Simulation summary

MACE-MPA-0 (machine-learned potential) predicts that HfZrS3O [Immm] (Imm2 order with 57% unlike pairs) has an average volume per atom of 20.3 Å^3/atom.
PBEsol predicts that BaSrZr2O6 [Amm2] has an electron effective mass m* of 0.53 m_0.